Computed values

According to r2SCAN+rVV10, the band of the Si-O stretch of O bonded to Ru and Si (the higher in wavenumber of 2 such; one mode per cell) at the reacting site after the step O-H* + O-Ru(EtCp)* → (O)2Ru* + EtCpH (earlier: Ru(EtCp)(dmpd) binds at O-H and loses dmpd as Hdmpd; dmpd = 2,4-dimethylpentadienyl) on amorphous SiO2 with a surface OH density of 4.1 nm⁻² (1.5 nm² per periodic cell) (remark: not checked against measurements; one small patch, and a learned potential made the glass; the product may have lower forms) has an infrared intensity (per cell, field normal to the surface) of 95 km/mol.